Task: estimate the DFT-r2SCAN result for polar orthorhombic (Pca21) Hf0.5Zr0.5O2 (epitaxial constraint: polar phase (001), biaxial strain -2%, orientation of lowest energy for this phase, 1 SQS, Hf16Zr16O64) (remark: not checked against measurements).
Answer: shortest pseudocubic lattice parameter 4.950 Å, pseudocubic lattice parameter bpc, with apc ≤ bpc ≤ cpc 5.161 Å and longest pseudocubic lattice parameter 5.283 Å